hexagonal Ho (0001) on a hexagonal AlN (0001)B substrate, lattice match 2 was studied in r²SCAN+rVV10 (remark: this method failed a lab check: work of separation), where its work of separation (WoS) equals 3.69 J/m^2.

P63/mmc Ti(0001) on R-3c Al2O3(01-12) was studied in r²SCAN+rVV10, where its closest atomic contact across the interface equals 2.02 Å and its dipole potential step across the interface equals 1.94 eV.

Within r²SCAN with HSE06 band edges, Ca on Si(110) is found to have a Schottky barrier height for electrons of 0.568 eV and a Schottky barrier height for holes of 0.551 eV. In the lab, Ca on Si shows a Schottky barrier for electrons of 0.4 eV (300 K, n-type, highest reported value).

Cmcm V2B3(010) on Fm-3m MgO(100) was studied in r²SCAN+rVV10 with HSE06 band edges (remark: this method failed a lab check: a barrier's change between two metals on one substrate), where its Schottky barrier height for electrons equals 1.83 eV and its Schottky barrier height for holes equals 4.87 eV.

cubic SrF2 (111) grown on trigonal La2O3 (0001), lattice match 3 was studied in r²SCAN+rVV10 with HSE06 band edges, where its valence band offset Ev(SrF2) − Ev(La2O3) equals -3.60 eV and its conduction band offset Ec(SrF2) − Ec(La2O3) equals 0.193 eV.

Within r²SCAN+rVV10, olivine-type BeAl2O4 (101) on a monoclinic ScAl3N4 (010) [wurtzite (11-20)] substrate is found to have a work of separation (WoS) of 1.91 J/m^2, a closest atomic contact across the interface of 1.62 Å and a dipole potential step across the interface of 0.622 eV.

Within r²SCAN+rVV10, Cmcm LaRh(111) on F-43m InAs(110) (remark: this method failed a lab check: work of separation) is found to have a work of separation (WoS) of 1.70 J/m^2.

Within r²SCAN+rVV10, Fm-3m SrF2(110) on Pnma Ca2GeO4(100), fit 2 is found to have a work of separation (WoS) of 0.780 J/m^2, a closest atomic contact across the interface of 2.28 Å and a dipole potential step across the interface of -0.0438 eV.

Al0.1875Ga0.8125N/Al0.5Ga0.5N on Al0.1875Ga0.8125N(10−10) was studied in HSE06 + spin-orbit coupling (remark: this method failed a lab check: barrier for holes), where its valence band offset Ev(Al0.1875Ga0.8125N) − Ev(Al0.5Ga0.5N) equals 0.165 eV.

cubic TaN (100) on an orthorhombic CaZrO3 (100) substrate was studied in r²SCAN+rVV10 (remark: this method failed a lab check: work of separation), where its work of separation (WoS) equals 2.38 J/m^2.

Within r²SCAN, a PtRu/a-HfO2 stack (remark: a learned potential made the glass; this method failed a lab check: effective work function on HfO₂) is found to have an effective work function of 4.77 eV.

Within r²SCAN+rVV10 with HSE06 band edges, tetragonal AgAlS2 (101) grown on rhombohedral BaTiO3 (11-20) is found to have a valence band offset Ev(AgAlS2) − Ev(BaTiO3) of 1.17 eV and a conduction band offset Ec(AgAlS2) − Ec(BaTiO3) of 0.697 eV.

Within HSE06 + spin-orbit coupling, an InAlAs (In content 50%)/InGaSb (In content 43.75%) heterostructure on InAs(110) is found to have a conduction band offset Ec(In0.4375Ga0.5625Sb) − Ec(In0.5Al0.5As) of 0.495 eV, a valence band offset Ev(In0.5Al0.5As) − Ev(In0.4375Ga0.5625Sb) of -0.989 eV and a calculated band gap of In0.5Al0.5As of 0.816 eV.

a tetragonal Mo2B (001) contact on hexagonal MoSe2 (0001) was studied in r²SCAN+rVV10 with HSE06 band edges (remark: this method failed a lab check: a barrier's change between two metals on one substrate), where its Schottky barrier height for electrons equals 0.539 eV and its Schottky barrier height for holes equals 0.862 eV.

monolayer SnO on NbN(100) was studied in r²SCAN+rVV10 with HSE06 band edges (remark: the sheet didn't stay whole; this method failed a lab check: a barrier's change between two contacts, against spectra), where its Schottky barrier height for electrons equals 1.42 eV and its Schottky barrier height for holes equals 2.57 eV.

Within r²SCAN+rVV10, cubic GaSb (110) on a trigonal BaMg2Bi2 (0001) substrate is found to have a work of separation (WoS) of 0.563 J/m^2, a closest atomic contact across the interface of 2.73 Å and a dipole potential step across the interface of 0.759 eV.